Simulation summary

CaTlTeI (space group R3m, no. 160), 2D slab, 2L | LDA (remark: doubtful) | electron affinity (EA): 5.19 eV
orthorhombic AgInS$_{2}$(100) slab, 3.5-Å-thick slab | PBEsol | electron affinity (EA): 3.85 eV
GaAl$_{2}$AsSb$_{2}$(100) slab (space group I$\bar{4}$m2, no. 119), 10.6-Å-thick slab | r²SCAN | electron affinity (EA): 4.21 eV
LuVO$_{3}$ perovskite(001) slab, 5.1-Å-thick slab | rMS-RPBEl | electron affinity (EA): 3.04 eV
Sb2Te5 (space group C2/m), sheet, 3 layers | HISS+SOC | electron affinity (EA): 4.43 eV
AlSiCN(11$\bar{2}$0) slab (space group P3m1, no. 156), 6.2-Å-thick slab | WC | electron affinity (EA): 3.10 eV
CsZnAs(11$\bar{2}$0) slab (space group P$\bar{6}$m2, no. 187), 6.3-Å-thick slab | vdW-DF3-opt1 | electron affinity (EA): 2.64 eV
Li$_{6}$AsSb(11$\bar{2}$0) slab (space group P$\bar{6}$m2, no. 187), 9.0-Å-thick slab | PBEsol | electron affinity (EA): 3.21 eV
BaWN$_{3}$(010) slab (space group C2/m, no. 12), 5.8-Å-thick slab | r2SCAN+D3(BJ)+SOC | electron affinity (EA): 1.66 eV
Ga$_{4}$BP$_{5}$(11$\bar{2}$0) slab (space group R3m, no. 160), 3.7-Å-thick slab | HSE06 | electron affinity (EA): 3.60 eV
B-Ta2O5 (space group C2/c), (110) surface, 9.1 Å film | HSEsol | electron affinity (EA): 3.23 eV [measured: Ta2O5 (phase not stated): electron affinity = 3.3 eV]
Na$_{2}$Li$_{2}$PbSb$_{2}$(10$\bar{1}$1) slab (space group R$\bar{3}$m, no. 166), 8.4-Å-thick slab | MS2 | electron affinity (EA): 3.25 eV